{"formula": "monoclinic Cr2Hg2S6Ta", "sg": "C2/m, #12", "xc": "HSE06", "calculated band gap [eV]": 0.00}
{"formula": "triclinic Ca3O12Si3V2", "sg": "P-1, #2", "xc": "r²SCAN+U shifted to the HSE06 gap", "refractive index at 589 nm at 28° to the c axis": 1.82, "refractive index at 589 nm for light polarized at 30° to b": 1.83, "index of refraction at 589 nm along a principal axis tilted 24° from a": 1.84}
{"formula": "BaGdNiFeO5", "sg": "P4mm", "xc": "r²SCAN+U shifted to the HSE06 gap", "refractive index in the long-wavelength limit": 2.15, "electronic contribution to the dielectric constant": 4.64, "optical constant n at 589 nm": 2.24, "birefringence in the long-wavelength limit": 0.007, "Δn at 589 nm": 0.008, "E_onset (direct absorption, α = 1/μm) [eV]": 2.79}
{"formula": "orthorhombic AgLi3S2", "sg": "Ibam, #72", "xc": "HSE06", "calculated direct band gap [eV]": 3.18, "calculated band-gap energy (incl. SOC) [eV]": 3.16}
{"formula": "Ca6N3Br2F", "sg": "P-3m1", "xc": "r²SCAN", "average electron effective mass [m_e]": 0.71}
{"formula": "orthorhombic Ge2Pt3", "sg": "Cmcm, #63", "xc": "r²SCAN", "real permittivity ε′ at 633 nm": -3.0, "imaginary permittivity ε″ at 633 nm": 20}
{"formula": "monoclinic CsH5O8P2", "sg": "P21/c, #14", "xc": "r²SCAN", "number of electrons in occupied 2p states per O atom": 5.0, "centroid of the occupied O 2p PDOS (E_VBM = 0) [eV]": -2.77}
{"formula": "Rb2Mg3Cl8", "sg": "C2/m", "xc": "r²SCAN+SOC", "spin splitting of the valence band [meV]": 0.00, "spin-splitting coefficient α_VB [eV Å]": 0.00, "magnitude of the conduction-band spin splitting [meV]": 0.00, "conduction-band spin-splitting coefficient α [eV Å]": 0.00}
{"formula": "tetragonal BaMgSn6", "sg": "P4/mmm, #123", "xc": "r²SCAN", "ρλ along the worst axis [×10⁻¹⁶ Ω m²]": 86.2}
{"formula": "tetragonal CaMnO6Ti2", "sg": "P42mc, #105", "xc": "r²SCAN+U", "C11 [GPa]": 356, "C12 [GPa]": 117, "C13 [GPa]": 119, "C33 [GPa]": 265, "C44 [GPa]": 103, "C66 [GPa]": 108}
{"formula": "tetragonal Co2PtV2", "sg": "P4/mbm, #127", "xc": "r²SCAN", "C11 [GPa]": 406, "C12 [GPa]": 185, "C13 [GPa]": 142, "C33 [GPa]": 382, "C44 [GPa]": 111, "C66 [GPa]": 121}
{"formula": "monoclinic C3Mo2Ta2", "sg": "C2/m, #12", "xc": "r²SCAN", "mean Bader charge on tantalum atoms [e]": 1.80, "mean Bader charge on molybdenum atoms [e]": 0.89, "mean Bader charge on carbon atoms [e]": -1.79}
{"formula": "beta-SV3", "xc": "r²SCAN", "average volume of vanadium atoms by Bader partitioning [Å3]": 11.3, "average volume of sulfur atoms by Bader partitioning [Å3]": 16.0}
{"formula": "triclinic C10H9O3N2Cl·H2O", "sg": "P1, #1", "xc": "r²SCAN+rVV10", "shortest H–O distance [Å]": 0.98, "shortest H–N distance [Å]": 1.02, "shortest C–H distance [Å]": 1.08, "shortest C–O distance [Å]": 1.23, "shortest C–N distance [Å]": 1.28, "nearest-neighbour C–C distance [Å]": 1.38}
{"formula": "orthorhombic Hf2RhZr3", "sg": "Cmmm, #65", "xc": "r²SCAN", "CIELAB lightness L*": 80, "a* value": 2, "colour coordinate b*": 3, "C*": 4}
{"formula": "M-type O4TaTb", "xc": "r²SCAN", "number of electrons in occupied 5d states per Tb atom": 1.1, "centroid of the occupied Tb 5d PDOS (E_VBM = 0) [eV]": -2.88, "number of electrons in occupied 5d states per Ta atom": 2.4, "centroid of the occupied Ta 5d PDOS (E_VBM = 0) [eV]": -3.43, "number of electrons in occupied 2p states per O atom": 4.9, "centroid of the occupied O 2p PDOS (E_VBM = 0) [eV]": -2.14}